Compound & Symmetry & Case & Functional & Remark & Result \\
\hline
monoclinic vanadium sesquioxide & - & start: r²SCAN+U & spin-polarised G₀W₀@r2SCAN+U (with PBEsol+U's spin-orbit coupling added) & - & band gap by G0W0 from r2SCAN+U with spin-orbit coupling 1.14 eV; splitting of the conduction edge between the spins by G0W0 from r2SCAN+U with spin-orbit coupling 0.00 eV; margin from the conduction edge up to the lowest empty d level by G0W0 from r2SCAN+U with spin-orbit coupling 0.00 eV \\
orthorhombic Ca$_2$Zn$_3$Pb$_6$ & No. 63 & (010) slab & r2SCAN meta-GGA & - & work function 4.00 eV \\
tetragonal CoPb$_2$ & No. 140 & - & PBEsol+DMFT at 600 K with a fixed double counting, paramagnetic & - & paramagnet's gap by DMFT 0.0 eV; mass enhancement by DMFT 2.10; electronic heat capacity coefficient γ by DMFT, per formula unit 13.3 mJ/(mol K²); largest instantaneous local moment along one axis by DMFT 1.57 μB; paramagnet's largest lasting local moment along one axis by DMFT 0.78 μB \\
tetragonal AgHg$_2$AlS$_4$ & No. 121 & - & r2SCAN meta-GGA & the crystal is unstable & energy to give off solid S 0.39 eV per S atom \\